Computed values

When Sn$_3$Se$_2$I$_2$ [C2/m, #12] is calculated with DFT-HSE06, the formation energy is -0.49 eV/atom.
We ran r2SCAN+SOC on Zr$_4$CN [I$\bar{4}$m2, #119] and found that its formation energy is -1.06 eV/atom.